Computed values

orthorhombic Ag1 Au1 Mn1 O4 (Imma) was studied in r²SCAN+U, where its hole effective mass along the b axis equals 0.71 mₑ, its hole effective mass along the c axis equals 3.4 mₑ and its effective hole mass parallel to a equals 6.6 mₑ.
Within r²SCAN+rVV10, trigonal H2 Hf1 O6 P2 (P-3) is found to have a valence-band hole effective mass within the ab plane of 2.5 mₑ and a hole effective mass along the c axis of 8.6 mₑ.